Calculated properties

When As on Si's site next to F on O's site in α-quartz SiO2 in P3221 (charge -1, spin 1/2, about C1 symmetry, nucleus: O with 2 Si at 1.61 Å, 3.53 Å from the atom with the most spin) is calculated with DD-PBE0 on HSE06 geometries (remark: this charge is never the stable one), the a_iso(¹⁷O) is -4.45 MHz, the ¹⁷O axial hyperfine parameter b with A∥ = a + 2b is -1.13 MHz, the eQV_zz/h at the ¹⁷O nucleus is -5.66 MHz and the integrated spin magnetization in the atom's Voronoi volume is 0.015 electrons. We ran r²SCAN on HSE06 geometries on Ni_Hf in monoclinic hafnium oxide (charge -2, spin 1, about C1 symmetry, nucleus: O with 2 Hf at 2.00 to 2.06 Å and 1 Ni at 2.09 Å, 2.09 Å from the atom with the most spin) (remark: in a test radical the isotropic part was over 25% off the all-electron value) and found that its a_iso(¹⁷O) is -22.4 MHz and its ¹⁷O axial hyperfine parameter b with A∥ = a + 2b is -4.27 MHz. When the V_O-V_O complex in α-alumina (charge -1, spin 1/2, about Ci symmetry, nucleus: O with 4 Al at 1.86 to 1.96 Å, 3.84 Å from the atom with the most spin, mean of 2 alike) is calculated with DFT-HSE06, the a_iso(¹⁷O) is -14.9 MHz, the ¹⁷O axial hyperfine parameter b with A∥ = a + 2b is -1.18 MHz, the eQV_zz/h at the ¹⁷O nucleus is 2.41 MHz, the EFG asymmetry (Vxx − Vyy)/Vzz is 0.34, the integrated spin magnetization in the atom's Voronoi volume is 0.009 electrons and the site-projected net spin of s character (PAW sphere) is 0.002 electrons. We ran DFT-HSE06 on Li on Zn's site next to Si on Ga's site in InGaZnO4 in P2/m (Ga and Zn ordered in rows, charge +1, spin 1/2, about C1 symmetry, nucleus: O with 2 Ga at 1.86 to 2.08 Å and 2 Zn at 2.04 to 2.05 Å, 2.68 Å from the atom with the most spin) and found that its a_iso(¹⁷O) is -3.10 MHz, its ¹⁷O axial hyperfine parameter b with A∥ = a + 2b is -7.61 MHz, its eQV_zz/h at the ¹⁷O nucleus is -2.72 MHz, its EFG asymmetry (Vxx − Vyy)/Vzz is 0.40, its integrated spin magnetization in the atom's Voronoi volume is 0.039 electrons and its site-projected net spin of s character (PAW sphere) is 0.001 electrons.